Simulation summary

LaSnBi [Cmcm], (150) surface | r2SCAN+rVV10 | surface energy 0.92 J m⁻²
magnesium germanium arsenide [I$\bar{4}$2d] | TASK | calculated energy difference ΔE$_{g}$ between the smallest direct and fundamental band gaps in TASK 0.00 eV
Ba$_{3}$Zn$_{2}$P$_{4}$ [C2/m] | DFT-HSE06 | calculated smallest direct band-gap energy E$_{g}$,dir 0.35 eV | density 4.75 g/cm3 | energy relative to competing phases 5 meV/atom
NaGd$_{2}$Se$_{3}$ [Immm] | DFT-HSE06 | thermal-conductivity-weighted median phonon mean free path at 300 K from HSE06 BTE calculations 90.8 nm | 4ph share of the total scattering rate of heat-carrying phonons at 300 K (HSE06 phonon BTE) 8.6 %
Sc4TiN5 [I4/mmm] | r2SCAN+rVV10 | bulk modulus B$_{0}$ 230 GPa
Y2GaAs [Cmcm] | DFT-r2SCAN | net magnetic moment μ 0.00 μB/atom
TiNbB$_{2}$ [Amm2] | G₀W₀@r2SCAN | band narrowing at E$_{F}$ from r2SCAN to G0W0 -2 % | width of the occupied bands in r²SCAN-based single-shot GW 11.75 eV | quasiparticle residue Z$_{F}$ at the Fermi surface in G₀W₀ starting from r2SCAN 0.707
BiSb3Te6 [R3m] | HSE06+D3 | net magnetic moment μ 0.00 μB/atom
LaMg$_{2}$ZnP$_{3}$ [P6$_{3}$/mmc] | AMSET without the carriers' screening of phonons (r2SCAN's bands fitted to HSE06's, with spin-orbit coupling) | hole mobility at 600 K (AMSET) 12 cm²/(V s) | p-type PF_max (AMSET, 600 K) 8.2 μW/(cm K²) | Seebeck coefficient calculated with AMSET at 600 K and a hole concentration of 10¹⁹ cm⁻³ 396 uV/K | maximum p-type thermoelectric figure of merit at 600 K (assumed κ$_{L}$) 0.38 | hole mobility μ$_{h}$ at 600 K along the second-highest-mobility axis (AMSET) 17 cm²/(V s) | 1/τ$_{POP}$ (holes, pure crystal, 600 K) 207.9 per ps
Ti$_{4}$CN$_{3}$ [R$\bar{3}$m] | DFT-r2SCAN | root mean square Fermi velocity 6.37 10⁵ m/s | Drude plasma frequency for E ∥ a 6.54 eV | plasma energy along the b direction 6.54 eV | c-axis plasma frequency 5.54 eV
chalcopyrite-type zinc silicon phosphide | DFT-r2SCAN | r2SCAN electronic dielectric constant 9.49; vs lab value: electronic permittivity 9.6 (in the basal plane)
La3Au3Bi4 [I-43d] | DFT-HSE06 | enthalpy of formation -0.96 eV per atom
Sm-type lithium | linear response in r2SCAN | λ 0.37; vs lab value: Li (phase not stated): electron–phonon coupling constant 0.45 (point-contact (transport-like) lambda, free-electron model, point-contact spectroscopy)
LaPdGa$_{6}$ [P4/mmm] | DFT-r2SCAN | net magnetic moment μ 0.00 μB/atom
CaV$_{4}$S$_{8}$ [F$\bar{4}$3m] | time-dependent r2SCAN | main peak position of the TDDFT energy-loss function 21.2 eV
Sr$_{5}$Ga$_{6}$O$_{14}$ [P2$_{1}$/c] | DFT-r2SCAN | calculated electronic band gap 3.70 eV